| crystal | case | method | intrinsic atomic orbital charge on W [e] | mean intrinsic atomic orbital charge per F ligand [e] | mean intrinsic atomic orbital charge per water ligand [e] | mean intrinsic atomic orbital charge per hydroxide ligand [e] | intrinsic atomic orbital charge on the most positive H [e] | spin population on W |
|---|---|---|---|---|---|---|---|---|
| [WF2(OH)2(H2O)2]⁰(aq) | triplet, distorted octahedral | ωB97M-V/SMD//B3LYP-D4 with no outer waters | 1.81 | -0.64 | 0.18 | -0.45 | 0.445 | 1.84 |